VSSe (P3m1, No. 156) | DFT-LDA (remark: doubtful) | heat of formation -0.89 eV atom⁻¹
TiWO5 (Pm) | r²SCAN (remark: doubtful: it includes the strain energy of another functional's geometry) | heat of formation -2.64 eV atom⁻¹
HgP2 (P2_1/c, No. 14) | GGA-PBE | heat of formation 0.04 eV atom⁻¹
calcite-type iron borate (R-3c, No. 167), spins ferromagnetic | r²SCAN | heat of formation -2.10 eV atom⁻¹
ordered LiBr0.5Cl0.5 (Imma, No. 74) | PET-MAD-S 1.6+D3(BJ) (machine-learned potential) | heat of formation -2.02 eV atom⁻¹
ordered Pt2Ge0.5Si0.5 (Pmc2_1, No. 26) | GGA-PBEsol | heat of formation -0.51 eV atom⁻¹
In2GaBN4 (Pm, No. 6) | GGA-PBEsol | heat of formation -0.19 eV atom⁻¹
In3GaSe2S2 (P3m1) | revPBE+D3(BJ) (remark: doubtful: it includes the strain energy of another functional's geometry) | heat of formation -0.53 eV atom⁻¹
ScInAl4N6 (Cm) | GGA-PBEsol | heat of formation -1.30 eV atom⁻¹
ScAgKCsCl6 (F-43m, No. 216) | GGA-PBE | heat of formation -1.79 eV atom⁻¹
lanthanum gadolinium oxide (P3m1, No. 156) | GGA-PBEsol | heat of formation -3.53 eV atom⁻¹
Ta3Ca2NaO10 (P4/mmm, No. 123) | optB86b-vdW (remark: doubtful: it includes the strain energy of another functional's geometry) | heat of formation -3.03 eV atom⁻¹
VNb2TaO10 (Pm, No. 6) | GGA-PBEsol | heat of formation -2.63 eV atom⁻¹
GaSc3N4 (Pmmm) | rSCAN | heat of formation -1.68 eV atom⁻¹
ordered Sn0.75Ge0.25Te2 (P2/m, No. 10) | r²SCAN+rVV10 (remark: doubtful: it includes the strain energy of another functional's geometry) | heat of formation -0.09 eV atom⁻¹
Pb6S3Se2Te (P4/mmm, No. 123) | GGA-PBE | heat of formation -0.51 eV atom⁻¹
PbSrTiZrO6 (F-43m) | GGA-PBE (remark: doubtful: it includes the strain energy of another functional's geometry) | heat of formation -2.77 eV atom⁻¹
LuBe2N2Cl (P-6m2, No. 187) | MS2 | heat of formation -1.09 eV atom⁻¹
CdSnS2 (P4/mmm, No. 123) | PET-MAD-S 1.6 (machine-learned potential) | heat of formation -0.55 eV atom⁻¹
LuCsS2O8 (C2/m, No. 12) | PBE+D3(BJ) | heat of formation -2.08 eV atom⁻¹
ordered Sn0.25Si0.75O2 (C2, No. 5) | GGA-PBE (remark: doubtful: it includes the strain energy of another functional's geometry) | heat of formation -2.30 eV atom⁻¹
Ga2InPAs2 (I-4m2, No. 119) | SCAN (remark: doubtful: it includes the strain energy of another functional's geometry) | heat of formation -0.35 eV atom⁻¹
SnAgNi2 (F-43m, No. 216) | r²SCAN (remark: doubtful: it includes the strain energy of another functional's geometry) | heat of formation 0.18 eV atom⁻¹
Sc2PBr (P4/mmm) | GGA-PBE | heat of formation -0.93 eV atom⁻¹